Computed values

With DFT (r2SCAN), we obtain for TaNi4Bi (P4/nmm) a heat of formation of -0.22 eV per atom.

With hybrid DFT (HSE06), we obtain for ZrPb2 intermetallic (P6222) a heat of formation of -0.16 eV per atom.

Calculations on La2Mo2O9 (P1) with DFT (r2SCAN) yield a heat of formation of -2.88 eV per atom.

Calculations on CsCu2O4RbTi (Ima2) with r2SCAN+rVV10 yield a heat of formation of -1.86 eV per atom.

With hybrid DFT (HSE06), we obtain for CuAuAl2O4 (R-3m) a heat of formation of -2.06 eV per atom.

Calculations on MgGaAlTe4 (I-4) with DFT (r2SCAN) yield a heat of formation of -0.66 eV per atom.

Calculations on TlTaF8 (thallium tantalum fluoride) (P-1) with r2SCAN+rVV10 yield a heat of formation of -2.88 eV per atom.

Calculations on Nb5Tl2Te2 (P4/mmm) with DFT (PBEsol) yield a heat of formation of -0.17 eV per atom.